DFT results

mBEEF gives Ta$_3$NbW$_2$C$_3$ (No. 156) (ordered, space group P3m1, 12% unlike pairs) (remark: doubtful: it includes the strain energy of another functional's geometry) an energy relative to the P3m1 order with 0% unlike pairs of -7.977 meV/atom.